the CsCl-type RuAl Σ3 (112)[1-10] symmetric tilt boundary with Al replacing Ru (1.15 solute atoms per nm²) was studied in RPBE (remark: not checked against measurements), where its E_seg (best site, relative to the matching site in bulk RuAl, negative if bound) equals -0.51 eV.

H interstitial adjacent to the In-terminated InAs(001)/HfO2 interface (4.7 Å into the amorphous HfO2 from interface 2, the lower cation-terminated (001) face of InAs against HfO2, bonded to 1 O at charge +1, bonded to 2 Hf at charge -1) was studied in HSE06 (remark: one site in one model), where its net spin moment, q = +1 equals 0.00 Bohr magnetons, its length of the shortest bond formed by the H atom, with O, charge state +1 equals 0.970 Å and its q_IAO(H), charge state +1 equals 0.40 e.

An interstitial Zn atom (Zn_{i}) in zinc-blende Si0.5Ge0.5 (an ordered alloy, charge +1, spin 1/2, about Td symmetry, nucleus: Ge with 4 Si at 2.40 Å, 4.81 Å from the atom with the most spin, mean of 4 alike) was studied in r²SCAN on HSE06 geometries (remark: the isotropic part lacks core polarization), where its isotropic ⁷³Ge hyperfine constant equals -3.80 MHz and its uniaxial part (A∥ − A_iso)/2 of the Ge-73 hyperfine tensor equals -0.09 MHz.

Within LAK on r²SCAN geometries, a Ga atom (bonded to 5 O; 2.48 Å from the defect) at interstitial H (charge +1; as a hydroxyl; nearest metals Ga at 2.5 Å, In at 2.6 Å, In at 2.9 Å, In at 3.0 Å and In at 3.1 Å) in amorphous In-Ga-O with In:Ga = 3:1 (remark: such values missed their lab check; a learned potential made the glass) is found to have a nuclear quadrupole coupling constant C_Q of ⁷¹Ga of 18.4 MHz.

Within r²SCAN on a learned potential's geometries, one additional N atom incorporated in an amorphous Ta50C25N25 matrix (mean over cells) (remark: a learned potential made the glass; too high, as those sites weren't relaxed in DFT) is found to have a median site energy of the other sites relative to the most stable site of 3.36 eV.

Within HISS + transition-state theory with a kT/h prefactor, an N dangling bond with three Al back bonds close to the interface of Al2O3 on (0001) Al0.25Ga0.75N (1.1 Å into the Al0.25Ga0.75N from interface 2, the N face, (000-1), of Al0.25Ga0.75N against Al2O3, total charge 0, reaction: N-H + H′2 → N-H′ + HH′) (remark: one path at one site in one model; not checked against measurements) is found to have a lg(kf/s⁻¹), ZPE-corrected, at 125 °C of -13.8, a lg(kf/s⁻¹), ZPE-corrected, at 400 °C of -2.7, a log10 of the reverse-reaction rate per second with zero-point vibrational energy correction, 125 °C of -13.8 and a log10 of the reverse-reaction rate per second with zero-point vibrational energy correction, 400 °C of -2.7.

An In atom (bonded to 5 O at 2.02 to 2.64 Å) in amorphous In-Zn oxide (In:Zn = 2:1) (defect-free, quenched sample 3) was studied in r²SCAN with semicore states (remark: such values missed their lab check, which had only other elements; a learned potential made the glass), where its ¹¹⁵In quadrupole coupling C_Q (eQV_zz/h) equals 435 MHz.

the reaction Zr(N(CH3)2)3(Cp)* → Zr(CH3NCH2)(N(CH3)2)2(Cp)* + H* on Al-terminated D023-ZrAl3(110) was studied in optB88-vdW//rev-vdW-DF2 (remark: the same calculation in rev-vdW-DF2 missed its lab check), where its intrinsic activation energy of the surface step, from the adsorbed reactant equals 0.73 eV and its apparent activation energy relative to the gas-phase reactant equals -1.01 eV.

Within r²SCAN with half a core hole, an O atom (of a hydroxyl; neighbours Ga at 1.85 Å (which has 4 O), Ga at 1.93 Å (5 O); H at 1.021 Å; 1.02 Å from the defect) at interstitial H (charge +1; as a hydroxyl; nearest metals Ga at 2.3 Å, Ga at 2.3 Å, Ga at 2.5 Å, Ga at 2.5 Å and Ga at 3.1 Å) in amorphous Ga2O3 (remark: such values missed their lab check; a learned potential made the glass) is found to have an O K-edge NEXAFS onset shift referenced to the same atom without the defect of 1.45 eV and an E_centroid(with defect) − E_centroid(without defect) for the same atom's O K-edge absorption of 1.49 eV.

Within r²SCAN on HSE06 geometries, a complex of a La atom occupying a Zr lattice site and an O vacancy (LaZr–VO) in zircon (ZrSiO4) (charge +2, spin 1/2, about C1 symmetry, nucleus: O with 1 Si at 1.60 Å, 1 Zr at 2.15 Å and 1 La at 2.44 Å, 2.43 Å from the atom with the most spin) (remark: the defect's images may have set the spin's place; in a test radical the isotropic part was over 25% off the all-electron value) is found to have an a_iso(¹⁷O) of -10.7 MHz and an anisotropic part b of the ¹⁷O hyperfine interaction (A∥ = a_iso + 2b) of -18.3 MHz.

F on O's site in amorphous InGaZnO4 (cooled at 270 K/ps) (at an O site originally bonded to Ga at 1.88 Å, In at 2.18 Å, Ga at 2.22 Å, In at 2.30 Å, Fermi level at the conduction band minimum, against ½F2 and ½O2) was studied in HSE06 (relaxed in HSE06) (remark: a learned potential made the glass; not checked against measurements; one site in one model; may include the glass's own relaxation; includes a lasting rearrangement of the glass), where its formation energy at charge -1 equals -0.46 eV.

Within HSE06 on r²SCAN geometries, an O atom (bonded to 1 In and 2 Ga; 2.89 Å from the defect) at an O vacancy (charge +2; the missing O was bonded to 4 In; nearest metals In at 2.3 Å, In at 2.4 Å, In at 2.6 Å, In at 2.7 Å and Ga at 3.3 Å) in amorphous indium gallium zinc oxide with an atomic ratio of In:Ga:Zn = 3:2:1 (remark: such values missed their lab check; a learned potential made the glass; the structure isn't a minimum in HSE06) is found to have a ¹⁷O NMR quadrupolar coupling parameter C_Q of 5.91 MHz.

The band of the rock of CH3 bonded to C (mixed with the C-C stretch of CH3 bonded to C; 2 modes per cell) at the reacting site after the step N-H* + Ru(EtCp)(dmpd) → N-Ru(EtCp)* + Hdmpd (dmpd = 2,4-dimethylpentadienyl) on (0001)-oriented β-Si3N4 with 6.0 NH2 and 6.0 NH surface species per nm² (1.5 nm² cell) was studied in r²SCAN+rVV10 (remark: such values missed their lab check in r2SCAN+rVV10; the product may have lower forms), where its harmonic wavenumber of the lowest mode in the band equals 1067 1/cm and its upper end of the band's harmonic frequency range equals 1084 1/cm.

aqueous [Zn(C10H13N2O8)]⁻ (octahedral, singlet, ligand bound by 2 amine N and 4 carboxyl O, protonated at carboxyl O; ligand, in any protonation state: ethylenediaminetetraacetate) was studied in B3LYP-D4/C-PCM with 12 explicit outer waters, where its average Zn–O(carboxyl) bond length equals 2.088 Å, its average distance from zinc to the coordinated amino nitrogen equals 2.210 Å, its number of solute–outer water hydrogen bonds with the solute as donor equals 1 and its number of H-bonds accepted from outer-shell waters equals 9.

polar orthorhombic (Pca21) HfO2 with La on 12.5% of the cation sites and compensating vacancies on 3.12% of the O sites, with the dopants clustered on neighbouring sites (stress-free, Hf28La4O62 cell, uniform polarization reversal through the tetragonal structure) was studied in r²SCAN+rVV10 (remark: the polar phase is strongly distorted), where its transition-state cell volume normalized per cation site equals 34.48 Å^3 and its computed energy band gap (at the transition state) equals 4.6 eV.

Within HISS, F on O's site in amorphous In2O3 (at an O site originally bonded to In at 2.05 Å, In at 2.11 Å, In at 2.20 Å, In at 2.23 Å) (remark: a learned potential made the glass; not checked against measurements; one site in one model) is found to have a Fermi level, counted upwards from the conduction band minimum, at which the ion takes two electrons and parts into a neutral O vacancy and a distant ion (charge +1) of 0.88 eV.

the reaction Ir(MeCp)(chd)* → Ir(chd)* + (MeCp)* on Ir(211) precovered with 1.6 (MeCp) per nm² (1.82 nm² cell, chd: 1,3-cyclohexadiene) was studied in harmonic transition-state theory on optB88-vdW//rev-vdW-DF2 (remark: the same calculation in rev-vdW-DF2 missed its lab check on clean surfaces' barriers; an adsorbate's ring lies on the surface, and has nearly left its metal; may be too fast, as any rise to the separated fragments isn't counted), where its lg(k_fwd/s⁻¹) at 200 °C equals 10.2, its lg(k_fwd/s⁻¹) at 300 °C equals 10.8 and its lg(k_fwd/s⁻¹) at 400 °C equals 11.3.

Within r²SCAN, an In atom (bonded to 6 O; to 5 O without the defect; 3.62 Å from the defect) at interstitial H (charge -1; as H on metal; nearest metals Zn at 1.7 Å, In at 1.9 Å, Zn at 2.9 Å, Zn at 3.4 Å and Ga at 3.5 Å) in amorphous indium gallium zinc oxide with an atomic ratio of In:Ga:Zn = 2:1:3 (remark: such values missed their lab check, which had only other elements; a learned potential made the glass; usually not the lowest form at this charge; includes a lasting rearrangement of the glass) is found to have a ¹¹⁵In quadrupole coupling C_Q (eQV_zz/h) of -220 MHz and an asymmetry ηQ of the quadrupole coupling tensor of 0.82.

the homogeneous gas-phase protolytic reaction between MoI4 and H2O2 producing Mo(OOH)I3 and HI was studied in ωB97X-D3(BJ), where its entropy of reaction at 298 K and 1 bar equals 2.5 J/(mol K) and its zero-point energy correction to the reaction enthalpy equals -10.8 kJ/mol.

Within r²SCAN, an O atom (bonded to 4 In; 3.47 Å from the defect) at interstitial H (charge +1; as a hydroxyl; nearest metals In at 2.4 Å, In at 2.6 Å, In at 2.7 Å, In at 2.8 Å and In at 3.1 Å) in amorphous In-Ga-Zn oxide (In:Ga:Zn = 10:1:1) (remark: not checked against measurements; a learned potential made the glass; without the cell's charged background, about 0.2 eV higher per unit of positive charge; with the core hole its sign may differ) is found to have an O 1s XPS binding energy shift (initial-state approximation) referenced to the mean of all O sites in the defect-free film of 0.08 eV and an O 1s binding energy shift in the initial-state approximation, relative to the same atom without the defect of -0.02 eV.

A Ba atom occupying a Nb lattice site (BaNb) in B-Nb2O5 (space group C2/c) was studied in HSE06, where its shortest Ba–O bond length, q = +3 equals 2.50 Å, its barium displacement from the lattice site in the +3 charge state equals 0.60 Å, its shortest Ba–O bond length, q = +1 equals 2.44 Å, its barium displacement from the lattice site in the +1 charge state equals 0.63 Å, its shortest Ba–O bond length, q = 0 equals 2.44 Å and its barium displacement from the lattice site in the 0 charge state equals 0.59 Å.

Within LAK on r²SCAN geometries, an O atom (bonded to 3 Ga at 1.84 to 1.93 Å) in amorphous Ga-Zn-O with Ga:Zn = 2:1 (defect-free, quenched sample 6) (remark: such values missed their lab check; a learned potential made the glass) is found to have a ¹⁷O NMR quadrupolar coupling parameter C_Q of 5.14 MHz.

The band of the scissor of SiH2 bonded to Cl and O (one mode per cell) at the reacting site after the step O-SiMe3* + SiH2Cl2 → O-SiH2Cl* + SiMe3Cl (earlier: SiMe3(NMe2) binds at O-H and loses NMe2 as HNMe2) on α-cristobalite SiO2(101) slab bearing 4.9 single silanols (≡Si-OH) per square nanometer of surface (1.6 nm² cell) was studied in rev-vdW-DF2 (remark: such values missed their lab check in r2SCAN+rVV10; the product may have lower forms), where its harmonic vibrational frequency equals 948 1/cm.

A Co atom occupying a Ga lattice site (CoGa) in cubic GaAs (charge -1, spin 3/2, about Td symmetry, nucleus: Ga with 4 As at 2.43 to 2.46 Å, 3.98 Å from the atom with the most spin, mean of 12 alike) was studied in HSE06 (remark: the isotropic part lacks core polarization), where its principal value of A(⁶⁹Ga) closest to zero equals 11.0 MHz, its middle principal value of A(⁶⁹Ga) by magnitude equals 11.1 MHz and its ⁶⁹Ga A-tensor eigenvalue of largest magnitude equals 13.1 MHz.